Computed values

monoclinic InK4BrCl4 (Cm), (001)-plane biaxial strain: -1.2% / CHGNet 0.3.0 (machine-learned potential) / energy relative to the unstrained structure: 0.741 meV atom⁻¹ / mean biaxial stress (tension positive): -0.288 GPa
P2OS2 (C2/m) / MACE-MPA-0+D3(BJ) (machine-learned potential) / E_form: -0.5 eV/atom